Simulation summary

low-density a-InGaZnO4 model with ρ = 4.75 g·cm⁻³, In atom (bonded to 5 O; 3.76 Å from the defect) at an O vacancy holding one H (charge -1; as H on metal; the missing O was bonded to 2 In and 1 Ga; nearest metals Ga at 1.9 Å, In at 2.0 Å, In at 3.1 Å, Zn at 3.1 Å and In at 3.8 Å) | HSE06 on r2SCAN geometries (remark: such values missed their lab check, which had only other elements; a learned potential made the glass; it may ionize in a larger cell; metals trap two of the electrons, and in HSE06 such forms are almost never as stable as charge +1) | quadrupole coupling C_Q of ¹¹⁵In: -138 MHz
gaseous Ga(PH3)⁺, singlet, cation of: (phosphine)gallium | ωB97X-D3(BJ) | Ga-P distance: 2.792 Å
AlCl3 adsorbed on α-cristobalite SiO2(101) with 4.9 OCH3 per nm², coverage 0.61 per nm², intact | r2SCAN+rVV10 (remark: at best metastable, as a reacted form is lower in r2SCAN+rVV10) | shortest bond from adsorbate Al to surface O: 1.88 Å | largest change in Al-Cl bond length on adsorption: 0.053 Å
2D NbOI2 (monolayer, NbOI2 prototype), at +2% strain along the metal-oxygen chain axis with the other axis held, uniform polarization reversal at fixed lattice, s is the path length over all atoms | r2SCAN+rVV10 (remark: not checked against measurements) | polar displacement of the metals along the metal-oxygen chain axis at s = 0.06 Å: 0.17 Å | polar displacement of the metals along the metal-oxygen chain axis at s = 0.12 Å: 0.14 Å | polar displacement of the metals along the metal-oxygen chain axis at s = 0.2 Å: 0.09 Å | polar displacement of the metals along the metal-oxygen chain axis at s = 0.3 Å: 0.02 Å | polar displacement of the metals along the metal-oxygen chain axis at s = 0.38 Å: 0.00 Å
ZrB2 (zirconium diboride) (space group P6/mmm, #191), Ni dopant on a Zr site (NiZr) | DFT (r2SCAN) (remark: not checked against measurements; may not be converged with the cell's size) | solution energy (against bulk Ni and bulk Zr): 4.60 eV
C49 hafnium digermanide, r2SCAN structure, axes c < a < b | r2SCAN + SOC | mean Fermi velocity: 6.38 ×10⁵ m/s
bare NiSi(010), in the setting Pnma, whose b is the shortest axis, B atom (in B2H5; bonded to 4 H and B) of reacted B2H6 (split into B2H5 (on Ni and Si) and H (on Si)), coverage 0.89 per nm² | RPBE ΔSCF on r2SCAN+rVV10 geometries (remark: its lab check passed, but had no case like this; the thin slab distorts; the surface is metastable, as it has a lower form; other products may be lower) | core-level B 1s binding energy (from the Fermi level, calibrated to one measured line): 189.55 eV
OH-covered anatase TiO2(001) with 4.7 nm⁻² on-top OH, after one-for-one Br-for-OH exchange of 3.1 OH nm⁻², 1.28 nm² cell | r2SCAN+rVV10 | highest occupied level of the slab (relative to vacuum): -7.43 eV | lowest unoccupied level of the slab (relative to vacuum): -5.73 eV
the reaction CH3OH* → CH2OH* + H* on Si-terminated IrSi(011) (axes b < a < c) | rev-vdW-DF2 | C-H distance in the transition state (breaking bond): 1.46 Å | magnitude of the transition state's imaginary frequency (rigid slab): 930 cm-1 | net Bader charge on the adsorbate in the transition state: -0.11 e | zero-point correction to the forward barrier: -0.15 eV
RuO(Me-amd) on Ru(10-11), Me-amd: N,N'-dimethylacetamidinate | optB88-vdW//rev-vdW-DF2 (remark: the same calculation in rev-vdW-DF2 missed its lab check) | formation energy (against Ru(s), CH4(g), NH3(g), H2O(g) and H2(g)): 2.29 eV
Al substituting for Ru at the Σ3 (112)[1-10] symmetric tilt grain boundary in CsCl-type RuAl, 2.29 solute atoms per nm² | DFT (r2SCAN) (remark: the solute changed the boundary's structure) | shortest Al-Ru distance: 2.50 Å | shortest Al-Al distance: 2.64 Å | Bader charge of the Al solute: 1.32 e | expansion normal to the boundary, relative to the clean one: 0.01 Å
P63mc ZnO containing 2.6×10²¹ cm⁻³ of Ga_Zn substitutional defects (6.25% of Zn sites), periodic array of neutral dopants, at the undoped r2SCAN lattice, no spin-orbit coupling | HSE06 on r2SCAN geometries (remark: not checked against measurements) | Fermi level above the conduction band edge (undoped host with as many electrons in jellium): 1.854 eV